Calculated properties

crystal  system  functional  remark  isotropic static electronic polarizability [Å^3]
gaseous GaCl(OH)2  name: chlorodihydroxogallium  ωB97M-V without VV10//ωB97X-D3(BJ)  not checked against measurements  7.27
gaseous TaF3Cl2  name: dichlorotrifluorotantalum  ωB97M-V without VV10//ωB97X-D3(BJ)  not checked against measurements  10.2
gaseous P(vinyl)2  name: divinylphosphorus  ωB97M-V without VV10//ωB97X-D3(BJ)  not checked against measurements  12.9
gaseous TeCl(SH)  name: chloro(sulfanyl)tellurium  ωB97M-V without VV10//ωB97X-D3(BJ)  not checked against measurements  11.5
gaseous GaH2(NHMe)  name: dihydrido(methylamido)gallium  ωB97M-V without VV10//ωB97X-D3(BJ)  not checked against measurements  8.01
gaseous SiEt(NMe2)2  name: bis(dimethylamido)(ethyl)silicon  ωB97M-V without VV10//ωB97X-D3(BJ)  not checked against measurements  19.1
gaseous BBr2  name: boron dibromide  ωB97M-V without VV10//ωB97X-D3(BJ)  not checked against measurements  8.94
gaseous CuCl2  name: copper dichloride  ωB97M-V without VV10//ωB97X-D3(BJ)  not checked against measurements  10.2
gaseous Te(SiMe3)2  name: bis(trimethylsilyl)tellurium  ωB97M-V without VV10//ωB97X-D3(BJ)  not checked against measurements  25.6
gaseous P(O)H  name: hydridooxophosphorus  ωB97M-V without VV10//ωB97X-D3(BJ)  not checked against measurements  4.18
gaseous Ru(C6H6)  name: (benzene)ruthenium  ωB97M-V without VV10//ωB97X-D3(BJ)  not checked against measurements  14.9
gaseous Mo(CO)4(N2)  name: tetracarbonyl(dinitrogen)molybdenum  ωB97M-V without VV10//ωB97X-D3(BJ)  not checked against measurements  18.9
gaseous TiCl3(StBu)  name: (tert-butanethiolato)trichlorotitanium  ωB97M-V without VV10//ωB97X-D3(BJ)  not checked against measurements  22.8
gaseous AsH2(vinyl)  name: vinylarsine  ωB97M-V without VV10//ωB97X-D3(BJ)  not checked against measurements  8.85
gaseous BCl3(OH2)  name: aquatrichloroboron  ωB97M-V without VV10//ωB97X-D3(BJ)  not checked against measurements  9.68
gaseous TaF2(NH2)  name: amidodifluorotantalum  ωB97M-V without VV10//ωB97X-D3(BJ)  not checked against measurements  9.27
gaseous TiCp(OMe)  name: (cyclopentadienyl)(methoxo)titanium  ωB97M-V without VV10//ωB97X-D3(BJ)  not checked against measurements  16.1
gaseous ClO  name: chlorine monoxide  ωB97M-V without VV10//ωB97X-D3(BJ)  not checked against measurements  3.08
gaseous Ga(CF3)  name: (trifluoromethyl)gallium  ωB97M-V without VV10//ωB97X-D3(BJ)  not checked against measurements  7.46
gaseous ZnCl(acac)  name: (acetylacetonato)chlorozinc  ωB97M-V without VV10//ωB97X-D3(BJ)  not checked against measurements  16.0
gaseous IrCp(thf)  name: (cyclopentadienyl)(tetrahydrofuran)iridium  ωB97M-V without VV10//ωB97X-D3(BJ)  not checked against measurements; a ground state's spin is unsure  21.9
gaseous MoCl2(NMe2)  name: dichloro(dimethylamido)molybdenum  ωB97M-V without VV10//ωB97X-D3(BJ)  not checked against measurements  15.9
gaseous Al(MeCp)Me2  name: dimethyl(methylcyclopentadienyl)aluminium  ωB97M-V without VV10//ωB97X-D3(BJ)  not checked against measurements  17.2
gaseous HfCl3(OMe)  name: trichloro(methoxo)hafnium  ωB97M-V without VV10//ωB97X-D3(BJ)  not checked against measurements  14.6